Task: estimate the r²SCAN + Boltzmann transport result for Ni3Sn (space group Pmmn) (with the a axis shorter than b) (remark: this method missed its lab check).
Answer: phonon-limited resistivity at 373 K (along a) 8.90 μΩ cm, phonon-limited resistivity at 373 K (along b) 12.1 μΩ cm, phonon-limited resistivity at 373 K (along c) 9.72 μΩ cm and phonon-limited resistivity at 373 K (averaged over directions) 10.1 μΩ cm

Task: estimate the r²SCAN-D4//PBE0-D3(BJ) result for the gas-phase reaction AlMeCl2(OMe2) → AlMeCl2 + Me2O (remark: this method missed its lab check).
Answer: bond dissociation enthalpy at 298 K 115.0 kJ/mol

Task: estimate the r²SCAN result for an In atom (with a share of the trapped electrons; neighbours O at 2.07, 2.13, 2.14 and 2.40 Å; nearest metal In at 2.85 Å; 2.9 Å from the defect) at interstitial H (charge -1; as a hydroxyl; nearest metals In at 2.7 Å, In at 2.8 Å, In at 2.9 Å, In at 3.0 Å and In at 3.1 Å) in a-In2O3 (remark: not checked against measurements; a learned potential made the glass; it may ionize in a larger cell; metals trap two of the electrons, and in HSE06 such forms are almost never as stable as charge +1; without the cell's charged background, about 0.2 eV higher per unit of positive charge; with the core hole its sign may differ).
Answer: initial-state In 1s binding-energy shift (relative to its element's mean in the defect-free film) 0.32 eV and initial-state In 1s binding-energy shift (relative to the same atom without the defect) 0.20 eV

Task: estimate the r²SCAN result for Sn at the Σ5 (210)/[001] symmetric tilt GB in body-centred cubic Mo (one solute atom per 0.89 nm²) (remark: not checked against measurements).
Answer: free-surface segregation energy from a substitutional site in bulk Mo (negative if bound) (solute left where the cleavage finds it) -2.36 eV

Q: What does PBEsol at r²SCAN's lattice give for interstitial H next to interstitial H in monoclinic HfO2 (space group P21/c) (charge 0, C1 symmetry, local vibrational mode: the 2nd highest of 4, a rattling of H2 mixed with its rotation, which is far from harmonic)?
A: The harmonic wavenumber is 1212 cm-1.

Task: estimate the PBE0-D3(BJ)//ωB97X-D3(BJ) result for the gas-phase dissociative ionization e⁻ + IrMeF2 → IrF2 + CH3⁺ + 2 e⁻ (remark: not checked against measurements).
Answer: thermochemical threshold energy at 0 K 12.50 eV

Q: What does HSE06 give for Pt on N's site in free-standing monolayer h-BN (remark: such values missed their lab check)?
A: The transition level above valence band (+1/0) is 2.07 eV, the transition level relative to the vacuum level (+1/0) is -4.50 eV, the transition level above valence band (0/-1) is 5.03 eV and the transition level relative to the vacuum level (0/-1) is -1.54 eV.

Q: What does RPBE on rescaled r²SCAN geometries give for a freestanding 5.06-nm-thick (110)-oriented thin film of cubic Cu (space group Fm-3m) (40 atomic layers, 300 K, current along [1-10]) (remark: not checked against measurements)?
A: The ballistic conductance per width (Fermi level shifted by -0.2 eV) is 72.3 G₀/nm, the ballistic conductance per width (Fermi level shifted by -0.1 eV) is 72.6 G₀/nm, the ballistic conductance per width (Fermi level shifted by +0.1 eV) is 74.1 G₀/nm and the ballistic conductance per width (Fermi level shifted by +0.2 eV) is 74.4 G₀/nm.

Task: estimate the RPBE on rescaled PBEsol geometries result for the [010] step on the (100) surface of cubic TiN (space group Fm-3m) (unreconstructed, one layer high, from the vicinal (501) surface with terraces 10.5 Å wide) (remark: the same calculation in r2SCAN+rVV10 missed its lab check).
Answer: step formation energy per period 819 meV and step formation energy per length 191.4 meV/Å

Q: What does HSE06 give for a near-interface Si dangling bond backed by three C, SiO2 on 4H-SiC(1-100) (0.4 Å into the 4H-SiC from interface 2) (remark: one site in one model; a nearby site is lower; a lower state of another sort isn't counted; this method failed its lab check)?
A: The vertical level above valence band of 4H-SiC (charge 0 to -1) is 3.42 eV, the relaxation energy after the vertical transition (charge 0 to -1) is 0.55 eV, the vertical level above valence band of 4H-SiC (charge -1 to 0) is 2.06 eV, the relaxation energy after the vertical transition (charge -1 to 0) is 0.81 eV and the mass-weighted displacement ΔQ between the charge states (0/-1) is 1.8 amu^½ Å.

Task: estimate the harmonic transition-state theory on RPBE//rev-vdW-DF2 result for the elementary step SiBr2Cl* + * → SiBrCl* + Br* on Mo3Si(110) with Si termination.
Answer: log10 of the forward rate constant in s⁻¹ (200 °C) 10.2, log10 of the forward rate constant in s⁻¹ (300 °C) 10.7, log10 of the forward rate constant in s⁻¹ (400 °C) 11.0 and log10 of the backward rate constant in s⁻¹ (300 °C, per site at unit coverages) 10.5

Q: What does r²SCAN-D4//ωB97X-D3(BJ) give for the reaction Nb(SH)3(g) → Nb(SH)2(g) + SH(g) (remark: not checked against measurements; the neutral has a lower form)?
A: The bond dissociation energy at 0 K is 3.58 eV.

Q: What does RPBE at r²SCAN's lattice give for a C–Cl defect pair (C_Si–Cl_i) in c-Si (charge +1, C1 symmetry)?
A: The bond length C-Si (the shortest at the defect, 64-site cell, one k-point) is 1.945 Å and the mean distance from Cl to 2 Si neighbours (for the defect's Cl, 64-site cell, one k-point) is 2.169 Å.

Q: What does r²SCAN on r²SCAN+rVV10 geometries give for a C atom (bonded to H, 2 C and Pt, and to Ir of the surface) of intact adsorbed Pt(MeCp)Me3 on Ir(111) with a quarter monolayer of O adsorbed at fcc hollows in a (2×2) pattern (coverage 0.98 per nm²)?
A: The Bader charge of C (ground state) is -0.19 e, the Bader charge of C (with the core hole, counting its charge) is -1.16 e and the adsorbate's gain of Bader electrons with the core hole (which overstates the charge transfer) is 0.66.

Q: What does transition-state theory on r²SCAN+rVV10 give for 1-hexene adsorbed on methyl-terminated amorphous SiO2 with residual OH (2.8 Si-CH3 and 1.4 OH per nm²), a model of SiOCH (1.45 nm² cell, gas at 10 Pa) (remark: not checked against measurements; one patch of a glass that a learned potential made; the slab may have a lower form)?
A: The log10 of the equilibrium fractional coverage by the intact molecule, ignoring reactions (250 °C) is -7.3.

Task: estimate the r²SCAN+rVV10 result for wurtzite-structure AlN containing 8.33 at.% zinc and 8.33 at.% titanium relative to total cations ((0001) film at -1% biaxial strain, one quasi-random Al40Zn4Ti4N48 cell).
Answer: volume per cation site 20.98 Å³, c/a ratio 1.617, mean internal parameter u 0.3803 and mean in-plane stress (positive if tensile) -4.5 GPa

Q: What does r²SCAN give for a Zn atom (bonded to 4 O; 3.98 Å from the defect) at interstitial H (charge -1; as H on metal; nearest metals Zn at 1.7 Å, Zn at 1.9 Å, Ga at 2.4 Å, Ga at 3.2 Å and Zn at 3.3 Å) in amorphous GaZnO_x (Ga/Zn = 1/1) (remark: such values missed their lab check; a learned potential made the glass; usually not the lowest form at this charge)?
A: The quadrupole coupling C_Q of ⁶⁷Zn is 5.3 MHz and the field-gradient asymmetry η is 0.65.

Task: estimate the ωB97X-D3(BJ) result for gaseous C2F5Cl⁻ (doublet, much stretched, anion of: chloropentafluoroethane).
Answer: highest Hirshfeld spin population on one F atom 0.06, lowest Hirshfeld spin population on one C atom 0.05, highest Hirshfeld spin population on one C atom 0.53 and Hirshfeld spin population on the Cl atom 0.27

Q: What does r²SCAN ΔSCF on r²SCAN+rVV10 geometries give for a surface O atom (bonded to Zn and Ga, and to Si of the adsorbate; 0.5 Å below the adsorbate-free surface's top heavy atom) beside intact adsorbed Si(OEt)4 on amorphous InGaZnO4 with 6.9 OH per nm² (coverage 0.86 per nm²) (remark: its lab check passed, but had no case like this; one small patch, and a learned potential made the glass; the surface is metastable, as it has a lower form; partly dissociated, with a bond stretched by over 18%; a bond of the surface opens)?
A: The core-level O 1s binding energy (from the vacuum level of the adsorbate-free surface, calibrated to one measured line) is 535.68 eV, the core-level O 1s binding-energy shift (relative to the substrate's own line) is 1.13 eV, the initial-state part of the O 1s shift (relative to the substrate's own line) is 0.29 eV and the final-state (screening) part of the O 1s shift (relative to the substrate's own line) is 0.84 eV.

Task: estimate the ωB97M-V//PBE0-D3(BJ) result for the gas-phase reaction SiHMe(OEt)2 + HF → SiMeF(OEt)2 + H2.
Answer: reaction enthalpy at 298 K -153.4 kJ/mol, Gibbs energy of reaction at 298 K and 1 bar -146 kJ/mol, Gibbs energy of reaction at 500 K and 1 bar -141 kJ/mol and Gibbs energy of reaction at 700 K and 1 bar -136 kJ/mol

Task: estimate the r²SCAN result for oxygen interstitial defect in a-In-Ga-O, In/Ga = 1/1 (at a site where it rests at charge 0 as a peroxide ion, with O bonded to Ga at 1.90 Å, In at 2.43 Å, and O bonded to In at 2.12 Å, In at 2.14 Å) (remark: a learned potential made the glass; not checked against measurements, and a related check on crystals missed; the RPA puts such levels lower in energy; one site in one model).
Answer: transition level below conduction band (0/-2) 0.62 eV

Q: What does ωB97M-V/SMD//B3LYP-D4 with no outer waters give for aqueous [CrO2Cl2(OH)]⁻ (trigonal bipyramidal, singlet)?
A: The intrinsic atomic orbital charge on Cr is 1.32 e, the mean intrinsic atomic orbital charge per Cl ligand is -0.52 e, the mean intrinsic atomic orbital charge per oxo ligand is -0.41 e, the intrinsic atomic orbital charge on the hydroxide ligand is -0.46 e and the intrinsic atomic orbital charge on the most positive H is 0.390 e.

Task: estimate the r²SCAN result for tetragonal (P42/nmc) Hf0.5Zr0.5O2:Ba with Ba at a cation-site fraction of 3.12% and compensating V_O at an O-site fraction of 1.56% (clamped to the polar phase's (111) plane at -1% biaxial strain, in its own lowest orientation, one quasi-random Zr16Hf15BaO63 cell) (remark: not checked against measurements; the tetragonal cell is distorted, and is tetragonal only on average).
Answer: shortest edge of the pseudocubic cell 5.115 Å, middle edge of the pseudocubic cell 5.138 Å and longest edge of the pseudocubic cell 5.168 Å

Q: What does rev-vdW-DF2 give for Al bearing 3 CH3CH(CH2)CH3 ligands, adsorbed on the mixed Al–Ir-terminated (110) facet of IrAl?
A: The shortest bond from adsorbate Al to surface Ir is 2.67 Å, the shortest bond from adsorbate H to surface Ir is 1.94 Å, the longest Al-C bond length within the adsorbate is 2.05 Å, the longest C-C bond length within the adsorbate is 1.54 Å and the longest C-H bond length within the adsorbate is 1.20 Å.